DFT results

A surface Zn atom (bonded to 3 O, and to S of the adsorbate; 1.5 Å below the adsorbate-free surface's top heavy atom; one of 2 alike) beside reacted H2S (split into SH (on Zn) and H (on O)) on clean amorphous InGaZnO4 (coverage 0.86 per nm²) was studied in r2SCAN on r2SCAN+rVV10 geometries (remark: one small patch, and a learned potential made the glass; other products may be lower), where its Bader charge of Zn (ground state) equals 1.21 e and its Bader charge of Zn (with the core hole, counting its charge) equals 1.77 e.
Within r2SCAN on r2SCAN+rVV10 geometries, a surface Zn atom (bonded to 2 O, and to 2 Cl of the adsorbate; 1.4 Å above the adsorbate-free surface's top heavy atom) beside the adsorbed product of the step HfCl3* → HfCl2* + Cl* (earlier: HfCl4 dissociates at its bond to Cl) on clean (10-10) surface of wurtzite ZnO (coverage 0.75 per nm²) (remark: the product may have lower forms) is found to have a Bader charge of Zn (ground state) of 1.22 e and a Bader charge of Zn (with the core hole, counting its charge) of 1.77 e.